* outward diffusion of H at the Ni/Si-terminated NiSi(010) surface, axes b < a < c, 1.7 H atoms/nm², from its most stable site 2.15 to 4.3 Å deep to that up to 2.15 Å deep: BEEF-vdW on rescaled rev-vdW-DF2 geometries (remark: not checked against measurements) overall activation energy (no ZPE) 0.19 eV
* otherwise H-passivated Si(001)-2×1 surface with non-rebonded SB steps, reaction Br* + H* → HBr(g) (recombinative desorption) at two neighbouring atoms of a step's edge (Ge-Br and Ge-H), lateral cell area of 4.73 nm²: HSE06-D3(BJ)//r2SCAN+rVV10 (remark: r2SCAN+rVV10 missed its lab check on barriers; a spin crossing wasn't calculated; a state with two lone dangling bonds may have a lower, spin-polarized form; its electronic state is in doubt; the saddle may be that of another motion) overall activation energy, largest rise from any state to a later one, with desorption included 2.64 eV